r²SCAN with semicore states run on a-InGaZnO (In:Ga:Zn = 1:2:1), O atom (bonded to 2 Ga and 1 Zn at 1.88 to 2.01 Å), defect-free, quenched sample 8 (remark: such values missed their lab check; a learned potential made the glass) finished: ¹⁷O C_Q = 4.91 MHz
HSE06 on r²SCAN geometries run on a-InGaZnO (In:Ga:Zn = 5:1:3), O atom (bonded to 2 In and 2 Zn; 3.45 Å from the defect) at an O vacancy with one H 3.8 Å away (charge -1; as H on metal; the missing O was bonded to 1 Ga and 2 Zn; the metals nearest to the vacant site are In at 1.6 Å, In at 1.8 Å, Zn at 1.9 Å, Zn at 3.5 Å and In at 3.6 Å) (remark: such values missed their lab check; a learned potential made the glass; it may ionize in a larger cell; metals trap two of the electrons, and in HSE06 such forms are almost never as stable as charge +1) finished: ¹⁷O C_Q = -2.60 MHz